Calculated properties

crystal & symmetry & system & theory & valence band maximum below the vacuum level [eV] \\
\hline
ScAgSe2 & P212121 & (100) surface, 4.0 Å film & r²SCAN+D3(BJ) & 6.0 \\